rev-vdW-DF2 run on the reaction SiF3I* → SiF2I* + F* on Si-terminated IrSi(011) (axes b < a < c) (remark: this method missed its lab check; the path may rise further; only an estimate, as no saddle converged; further bonds break past the saddle) finished: energy barrier for the surface reaction from the adsorbed initial state = 0.50 eV, apparent activation energy relative to the gas-phase reactant = 0.08 eV
rev-vdW-DF2 run on reaction SiH2SiH2* → 2 SiH2* on Si/Ti-terminated C54-TiSi2(131) (axes a < b < c) (remark: this method missed its lab check; the saddle has no imaginary mode on a rigid slab; the barrier may be too low, as DFT didn't follow the whole path) finished: energy barrier for the surface reaction from the adsorbed initial state = 0.19 eV
rev-vdW-DF2 run on AlH2Cl_ads → AlH2_ads + Cl_ads on aluminum-terminated Al3Ta(110) (remark: this method missed its lab check; the top lies below the separated reactants or products) finished: energy barrier for the surface reaction from the adsorbed initial state = 0.53 eV, apparent activation energy relative to the gas-phase reactant = -1.58 eV
r2SCAN+rVV10//rev-vdW-DF2 run on the reaction CH4* → CH3* + H* on Al/Ni-terminated NiAl(110) precovered with 5.3 CH3 per nm², 0.94 nm² cell (remark: the same calculation in rev-vdW-DF2 missed its lab check on clean surfaces' barriers) finished: energy barrier for the surface reaction from the adsorbed initial state = 1.42 eV, transition-state energy relative to the separately adsorbed products = 1.13 eV, apparent activation energy relative to the gas-phase reactant = 1.25 eV, ETS(covered) − ETS(clean), both relative to the gas phase = 0.08 eV
r2SCAN+rVV10//rev-vdW-DF2 run on dissociation of adsorbed BC into adsorbed B and C on the Si-terminated (111) surface of NiSi2 (remark: the same calculation in rev-vdW-DF2 missed its lab check) finished: energy barrier for the surface reaction from the adsorbed initial state = 2.51 eV
rev-vdW-DF2 run on MoBr2* decomposition to MoBr* + Br* over Mo/N-terminated β-Mo2N(001) (remark: this method missed its lab check) finished: energy barrier for the surface reaction from the adsorbed initial state = 0.38 eV
rev-vdW-DF2 run on reaction Ir(MeCp)(cod)* → Ir(cyclo[CCH2CH2CHCHCH2CH2CH])(MeCp)* + H* on Ir(111) precovered with 0.6 (MeCp) per nm², 1.61 nm² cell, cod: 1,5-cyclooctadiene (remark: this method missed its lab check on clean surfaces' barriers) finished: energy barrier for the surface reaction from the adsorbed initial state = 0.54 eV
r2SCAN+rVV10//rev-vdW-DF2 run on CHCHC* → CCHC* + H* on Rh(111) already carrying 7.9 × 10¹⁴ O adatoms/cm², cell cross-section 1.01 nm^2 (remark: the same calculation in rev-vdW-DF2 missed its lab check on clean surfaces' barriers; the layer rearranges into a higher form than its reference, and a lower one may exist; the search may have missed a lower arrangement of the layer; the slab's lower magnetic state isn't used) finished: energy barrier for the surface reaction from the adsorbed initial state = 1.01 eV, transition-state energy relative to the separately adsorbed products = 0.45 eV, ETS(covered) − ETS(clean), both relative to the gas phase = 1.93 eV
r2SCAN+rVV10//rev-vdW-DF2 run on C2H5_ads → CH3CH_ads + H_ads on silicon-terminated Mo3Si(110) (remark: the same calculation in rev-vdW-DF2 missed its lab check) finished: energy barrier for the surface reaction from the adsorbed initial state = 0.93 eV
optB88-vdW//rev-vdW-DF2 run on surface dissociation step CH2CH* + * → C2H2* + H* on N/Ti-terminated TiN(100) (remark: the same calculation in rev-vdW-DF2 missed its lab check) finished: energy barrier for the surface reaction from the adsorbed initial state = 1.70 eV
RPBE//rev-vdW-DF2 run on reaction Ta((CH3)3CN)(N(CH3)2)3(NH)* → Ta((CH3)3CN)(N(CH3)2)3* + NH* on N-terminated ε-TaN(10-11) (remark: the saddle has no imaginary mode on a rigid slab; the barrier may be too low, as DFT didn't follow the whole path) finished: energy barrier for the surface reaction from the adsorbed initial state = 0.28 eV
optB88-vdW//rev-vdW-DF2 run on the reaction SiCl3N(CH3)2* → SiCl2N(CH3)2* + Cl* on Si-terminated tetragonal WSi2(112) (remark: the same calculation in rev-vdW-DF2 missed its lab check) finished: energy barrier for the surface reaction from the adsorbed initial state = 0.70 eV, apparent activation energy relative to the gas-phase reactant = -0.35 eV
r2SCAN+rVV10//rev-vdW-DF2 run on Al–Me-amd bond scission in Al(Me-amd)(CH3)* to Al(CH3)* + Me-amd* on the Al/Ir-terminated IrAl(110) slab, Me-amd: N,N'-dimethylacetamidinate (remark: the same calculation in rev-vdW-DF2 missed its lab check; the saddle has no imaginary mode on a rigid slab) finished: energy barrier for the surface reaction from the adsorbed initial state = 0.10 eV
r2SCAN+rVV10//rev-vdW-DF2 run on AlHBr2_ads → AlBr2_ads + H_ads on aluminum-terminated Al3Ti(110) (remark: the same calculation in rev-vdW-DF2 missed its lab check) finished: energy barrier for the surface reaction from the adsorbed initial state = 0.44 eV, apparent activation energy relative to the gas-phase reactant = -1.84 eV
RPBE//rev-vdW-DF2 run on the reaction Mo(CH3)Cl4* → MoCl4* + CH3* on Mo(321) (remark: only an estimate, as no saddle converged) finished: energy barrier for the surface reaction from the adsorbed initial state = 0.59 eV
r2SCAN+rVV10//rev-vdW-DF2 run on dissociation of Al(CH3CH(CH3)O)(CH3)* into Al(CH3)* and CH3CH(CH3)O* on Al-terminated γ-TiAl(110) (remark: the same calculation in rev-vdW-DF2 missed its lab check; the slab's lower magnetic state isn't used) finished: energy barrier for the surface reaction from the adsorbed initial state = 0.64 eV
r2SCAN+rVV10//rev-vdW-DF2 run on cyclo[CH(SiH2)CHCHCHCH]* → C5H5* + SiH2* on the Si-terminated (011) surface of MnP-type RhSi (b < a < c) (remark: the same calculation in rev-vdW-DF2 missed its lab check) finished: energy barrier for the surface reaction from the adsorbed initial state = 0.86 eV
RPBE//rev-vdW-DF2 run on surface dissociation step CHNCHC* + * → CCHNC* + H* on Co/Si-terminated CoSi(100) finished: energy barrier for the surface reaction from the adsorbed initial state = 0.87 eV
r2SCAN+rVV10//rev-vdW-DF2 run on reaction Ru(chd)* → Ru(cyclo[CH2CHCHCHCHCH])* + H* on Al-terminated RuAl(100), chd: 1,3-cyclohexadiene (remark: the same calculation in rev-vdW-DF2 missed its lab check; the barrier may be too low, as DFT didn't follow the whole path) finished: energy barrier for the surface reaction from the adsorbed initial state = 0.59 eV
RPBE//rev-vdW-DF2 run on the reaction AlH3(N(CH3)3)* → AlH3* + N(CH3)3* on Al-terminated θ-CuAl2(001) precovered with 21.9 Cu per nm², 1.46 nm² cell (remark: the surface itself rearranges; the layer rearranges into a lower form than its reference; an adsorbed state may be short-lived; it may split as it lands; the layer has a lower arrangement that the search missed; the barrier may be far too high, as the path may not begin at the reactant's lowest pose; counts from the reactant's rearranged layer; the top may be too high, as its layer is in a higher form than the reactant's; the layer is metastable) finished: energy barrier for the surface reaction from the adsorbed initial state = 1.67 eV
rev-vdW-DF2 run on reaction Ru(CH2CHCH2)2(cod)* → Ru(CH2CHCH2)(CH2CHCH)(cod)* + H* on Ru(0001), cod: 1,5-cyclooctadiene (remark: this method missed its lab check; it probably has a faster way to split) finished: energy barrier for the surface reaction from the adsorbed initial state = 0.21 eV, apparent activation energy relative to the gas-phase reactant = -1.26 eV
optB88-vdW//rev-vdW-DF2 run on CHCCHCHC(ads) → CCHCHC(ads) + CH(ads) on Co(0001) (remark: the same calculation in rev-vdW-DF2 missed its lab check) finished: energy barrier for the surface reaction from the adsorbed initial state = 1.18 eV
rev-vdW-DF2 run on dissociation of adsorbed SiH2N(CH3)2 into adsorbed N(CH3)2 and SiH2 on the Si-terminated (112) surface of tetragonal MoSi2 (remark: this method missed its lab check) finished: energy barrier for the surface reaction from the adsorbed initial state = 0.43 eV
rev-vdW-DF2 run on the reaction Pt(CO)* → Pt* + CO* on Si-terminated PtSi(011) (axes b < a < c) (remark: this method missed its lab check) finished: energy barrier for the surface reaction from the adsorbed initial state = 1.52 eV